First-principles data

compound & symmetry & system & functional & lowest optical phonon at the zone centre (negative if imaginary) [cm⁻¹] \\
\hline
Sn$_2$GePb$_5$ & Pm & +4.5% biaxial strain in the (001) plane, other dimensions held & r2SCAN meta-GGA & 20.60 \\
V$_5$Au & Cmmm & - & HISS & 133.3 \\